crystal; symmetry; system; method; remark; result
monoclinic Mn2SCl2; C2/m; neutral vacancy on the S sublattice (VS), cell size N_atoms = 30; PBEsol+DMFT; -; "largest paramagnetic-state d-shell local moment at long times 4.835 μ_B; largest instantaneous d-electron local moment 4.851 μ_B"
triclinic ordered ZrS0.4Se1.6; P-1; As incorporated on the S sublattice (AsS), 1 of 4 replaced; r2SCAN+D3(BJ); -; "computed maximum bandgap in the neighbourhood of the Fermi energy 0.435 eV; computed E_LUMO − E_HOMO 0.000 eV"
rhombohedral barium nickel oxide (Ba6Ni5O15); R32; Ca incorporated on the Ba sublattice (CaBa) (8-fold site), 1 of 6 replaced; PBEsol; -; "total magnetic moment per cell 2.002 μ_B; largest atomic spin magnetic moment 1.498 μ_B"
intermetallic La3Y2; -; (10-11) surface slab, around 9 Å thick, {733} surface in the parent cubic setting, substitutional Lu on the outermost Y sites; r2SCAN; -; vacuum work function 3.10 eV
calcium metastannate; -; (110) surface slab, ca. 12 Å thick, in the ordered crystal's own setting, outermost Ca sites occupied by Pb; HSE06; -; computed direct gap E_g,dir 3.584 eV
(001) tetragonal iron trialuminide surface; P42/mnm; thickness t = 12.6 Å; PBEsol; doubtful: the gap is so narrow that the bands may be crossed or inverted; computed direct gap E_g,dir 0.197 eV
Ti2AlC MAX phase; -; Mg incorporated on the Ti sublattice (MgTi), 1 of 16 replaced; r2SCAN; -; "lattice parameter a 3.060 Å; length of lattice vector c 13.79 Å; mean dopant-site bond length (CN = 3) 2.236 Å; per-atom volume change ΔV/V_0 0.861 %"
(10-10) hexagonal intermetallic LaCuIn surface; P-62m; thickness t = 6.4 Å; AM05; -; vacuum work function 2.06 eV